{"formula": "V2GaSi", "sg": "P63/mmc", "xc": "DFT (LDA)", "near-Fermi-level density of states (DOS, window half-width ≈ 0.2 eV) [states/eV per atom]": 0.875}
{"formula": "monoclinic Pd6Pt2Fe", "sg": "C2/m, #12", "xc": "DFT-r2SCAN", "near-Fermi-level density of states (DOS, window half-width ≈ 0.2 eV) [states/eV per atom]": 0.894, "spin polarization near the Fermi level [%]": -24.04, "highest spin magnetic moment among all atomic sites [μB]": 3.610}
{"formula": "hexagonal NiCo3", "sg": "P-6m2, #187", "case": "at a pressure of 4 GPa", "xc": "mTASK", "near-Fermi-level density of states (DOS, window half-width ≈ 0.2 eV) [states/eV per atom]": 0.653, "average vF [10⁵ m/s]": 4.346, "spin polarization near the Fermi level [%]": -66.44, "highest spin magnetic moment among all atomic sites [μB]": 1.905}
{"formula": "monoclinic Cu2Ni2IrCo", "sg": "C2/m, #12", "case": "cell parameters taken from CoIrPt2Cu2", "xc": "DFT-PBEsol", "near-Fermi-level density of states (DOS, window half-width ≈ 0.2 eV) [states/eV per atom]": 1.270, "spin polarization near the Fermi level [%]": -53.94, "highest spin magnetic moment among all atomic sites [μB]": 1.877}
{"formula": "tetragonal NbCoMnSi2", "sg": "I-4m2, #119", "case": "cell parameters taken from MnCoZrSi2", "xc": "DFT-r2SCAN", "near-Fermi-level density of states (DOS, window half-width ≈ 0.2 eV) [states/eV per atom]": 0.485, "spin polarization near the Fermi level [%]": -31.49, "highest spin magnetic moment among all atomic sites [μB]": 3.218}
{"formula": "tetragonal Al3Pt4MgCa2", "sg": "P-4m2, #115", "xc": "PBEsol+SOC", "near-Fermi-level density of states (DOS, window half-width ≈ 0.2 eV) [states/eV per atom]": 0.443}
{"formula": "Mg3La3Pt2Pd", "sg": "P-62m", "xc": "DFT-HSE06", "near-Fermi-level density of states (DOS, window half-width ≈ 0.2 eV) [states/eV per atom]": 0.614}
{"formula": "tetragonal In2PdNiZr2Mg2", "sg": "P-4m2, #115", "xc": "WC", "near-Fermi-level density of states (DOS, window half-width ≈ 0.2 eV) [states/eV per atom]": 0.429}
{"formula": "monoclinic Cd2Ca3As4", "sg": "C2/m, #12", "xc": "r2SCAN+SOC", "near-Fermi-level density of states (DOS, window half-width ≈ 0.2 eV) [states/eV per atom]": 0.086}
{"formula": "hexagonal NbB2", "case": "shear strain of +2.25% between the [1-100] and [11-20] directions", "xc": "SCAN", "near-Fermi-level density of states (DOS, window half-width ≈ 0.2 eV) [states/eV per atom]": 0.335, "average vF [10⁵ m/s]": 8.342}
{"formula": "Hf2FeCoNi2GaAl", "sg": "Pmm2", "case": "on the lattice of Ti2FeCoNi2GaAl", "xc": "DFT-PBEsol", "near-Fermi-level density of states (DOS, window half-width ≈ 0.2 eV) [states/eV per atom]": 0.691, "spin polarization near the Fermi level [%]": 0.75, "highest spin magnetic moment among all atomic sites [μB]": 0.114}
{"formula": "rhombohedral TlIr2Sc4", "sg": "R-3m, #166", "xc": "vdW-DF-C09", "near-Fermi-level density of states (DOS, window half-width ≈ 0.2 eV) [states/eV per atom]": 0.563}